DFT results

With HSE, we obtain for triclinic Si4CSn2Ge in No. 1 (remark: doubtful: it includes the strain energy of another functional's geometry) a ΔHf of 0.41 eV atom⁻¹.
Calculations on trigonal HfMn3Ga8 in No. 156 with MACE-MPA-0 (machine-learned potential) yield a min. optical phonon freq. at Γ (imag. as negative) of -62.09 cm⁻¹.